Calculated properties

[DFT (r2SCAN)] Al3 Cu1 Pt4 Sr2 (#115), Zn replacing Al (ZnAl) (4-fold site), 1/12 substitution: ΔE_sub = 0.56 eV
[DFT (r2SCAN)] In5 N2 P2 Sb1 (#119) (remark: doubtful: it includes the strain energy of another functional's geometry): formation energy per atom = -0.03 eV/atom
[DFT (r2SCAN)] Ag1 Cu7 (#10), Au replacing Cu (AuCu) (site 5 of 5), 1/28 substitution: ΔE_sub = -0.14 eV
[DFT (PBEsol)] B6 Sc2 Ti1 (#191), (10-10) surface, 18.5 Å thick: calculated bandgap energy = 0.00 eV
[DFT (r2SCAN)] In1 N1 Ti2 (#166): a = 3.069 Å, c lattice constant = 21.11 Å
[hybrid DFT (HSE06)] Ge1 Pd1 S3, isolated sheet (remark: doubtful: this method may have relaxed the cell to another structure than the given one): electron affinity = 4.27 eV
[MVS] Au3 Lu1, film, in (100) orientation,, thickness of about 7 Å, with substitution of the outermost Au by Ag: work function = 4.10 eV
[HSE06+D3] Bi1 Sc1 Te3 (#160): a = 4.240 Å, c lattice constant = 30.78 Å, calculated density = 6.619 g/cm^3, ⟨dNN⟩ = 2.950 Å, average interlayer distance d = 10.26 Å
[MS0] S1 Se1 Te1 Y2 (#44): mean atomic volume = 31.6 Å³ per atom
[r2SCAN+rVV10] CsMoO3 (P21/m) (remark: doubtful: it includes the strain energy of another functional's geometry): formation energy per atom = -2.21 eV/atom
[hybrid DFT (HSE06)] Co1 Ni4 Rh2 Ru5 (#8): density of electronic states g(E) within roughly 0.4 eV on either side of the Fermi level = 0.498 states/eV per atom, spin polarization ratio near the Fermi energy = 5.65 %, maximum spin magnetic moment on a single atom = 2.222 μ_B
[DFT (r2SCAN)] Ag1 Cd2 In1 S4 (#8), Ga replacing Cd (GaCd) (site 2 of 2), 1/8 substitution: a = 15.11 Å, lattice constant b = 4.159 Å, c lattice constant = 7.139 Å, mean dopant–neighbour distance over the 4 closest atoms = 2.344 Å, ΔV/V (per-atom volumes) = -0.662 %
[DFT (PBEsol)] Al1 Mg1 Rh2 (#225): mean atomic volume = 13.7 Å³ per atom
[TM] C1 N1 Y4 (#74), (110) surface, 10.0 Å thick: density of electronic states g(E) within roughly 0.2 eV on either side of the Fermi level = 0.818 states/eV per atom
[HISS] beta-BiTaO₄, Mo replacing Bi (MoBi) (site 2 of 2), 1/4 substitution (remark: doubtful: differences from other cells or methods may come from unequal k-meshes, smearings or other settings): maximum spin magnetic moment on a single atom = 1.946 μ_B
[hybrid DFT (HSE06)] Al5Sb3Te3 (Pm): calculated widest DOS gap near the Fermi level EF = 1.477 eV, calculated electronic gap between occupied and empty levels = 1.477 eV
[DFT (r2SCAN)] As2 Cu2 Y1 (#164), (11-20) surface, 8.1 Å thick: calculated bandgap energy = 0.00 eV
[hybrid DFT (HSE06)] ordered BaMg₁.₅Zn₀.₅ (#166), neutral O interstitial (Oᵢ), vs. pure elements, 24 atoms/cell (remark: doubtful: it includes the strain energy of another functional's geometry): E_f = -4.53 eV
[hybrid DFT (HSE06)] Mn1 Ni3 Zn2 (#164), (10-10) surface, 3.5 Å thick (remark: doubtful: the result may have an error that comes from the set-up or the analysis): maximum spin magnetic moment on a single atom = 4.145 μ_B
[N12-SX] Mg3SSe2 (Cc), (010) surface, 12.4 Å film: calculated bandgap energy = 4.01 eV
[MACE-MPA-0 (machine-learned potential)] Ca1 Ge2 Rh2 (#139), neutral vacancy on the Ca sublattice (VCa), vs. pure elements, 25 atoms/cell: E_f = 2.99 eV
[DFT (LDA)] Zr6FeBi2 (P31m), neutral Zr-on-Bi antisite, 27-atom cell, from the pure elements (remark: doubtful: it includes the strain energy of another functional's geometry): E_f = 2.00 eV
[hybrid DFT (HSE06)] Cs2 F4 Sr1 (#139), K replacing Cs (KCs), 1/10 substitution: a = 4.768 Å, c lattice constant = 14.88 Å, ⟨dNN⟩ at the dopant site = 2.692 Å, ΔV/V (per-atom volumes) = -0.885 %
[DFT (r2SCAN)] PdGeTe (P213), neutral Pd-on-Te antisite, 24-atom cell, from the pure elements: E_f = 1.40 eV